DFT results

| formula | case | functional | remark | quadrupole coupling C_Q of ¹⁷O [MHz] |
|---|---|---|---|---|
| amorphous InGaZnO4 of low density (4.75 g/cm³) | O atom (bonded to 1 In and 2 Ga; 3.75 Å from the defect) at interstitial H (charge +1; as a hydroxyl; nearest metals Zn at 2.5 Å, In at 2.6 Å, Zn at 2.6 Å, In at 2.8 Å and In at 3.0 Å) | HSE06 on r2SCAN geometries | such values missed their lab check; a learned potential made the glass | 4.58 |